HMDS adsorption on bare Al(111) (0.91 intact molecules per nm²) was studied in r²SCAN+rVV10, where its Φ(with adsorbate) − Φ(without adsorbate) equals -0.07 eV.